Calculated properties

bare Pd(111), surface Pd atom (bonded to 9 Pd, and to N of the adsorbate; 0.2 Å above the adsorbate-free surface's top heavy atom; one of 2 alike) beside intact adsorbed Hf(NMe2)4, coverage 0.95 per nm²
functional: r2SCAN+rVV10
shortest bond length Pd-Pd: 2.75 Å
longest bond length Pd-Pd: 2.86 Å
bond length Pd-N (to the adsorbate): 2.09 Å